Computed values

* IGZO (InGaZnO₄), PKA on the O sublattice, layered structure with Ga/Zn ordering, lattice parameters b < a < c, bonded to 1 Ga and 3 In, 182-atom cell, 0 K, knock-on direction roughly 3° off [100], 62° away from the nearest bond direction, path passing 0.9 Å from the In atom 3.9 Å ahead, one trajectory after a 14.3 eV recoil: RPBE on r²SCAN geometries (remark: not checked against measurements; may depend on the k-points and the cell's size) stored energy of the relaxed damage 5.88 eV